Calculated properties

1. ZrSiO4 (I41/amd), interstitial Co: r2SCAN meta-GGA (remark: this charge state isn't settled) shortest Co–O bond length, q = +2 1.95 angstrom